With r2SCAN+rVV10, we obtain for the (102) surface of Fr4Sr3CaBi4 (P4/nmm) a surface energy of 0.4 J/m2.
With DFT (HSE06), we obtain for CuFe(BO3)2 (R-3) (start: HSE06) a HSE06 starting-point band gap for G0W0 of 1.97 eV.